Task: estimate the r2SCAN result for Ti6FeCo in I4/mmm, tetragonal.
Answer: plasma frequency 3.75 eV, rms Fermi velocity 2.87 ×10⁵ m/s, resistivity times mean free path 10.8 ×10⁻¹⁶ Ω m², lowest plasma frequency 2.91 eV, highest plasma frequency 4.11 eV and resistivity times mean free path along best axis 9.10 ×10⁻¹⁶ Ω m²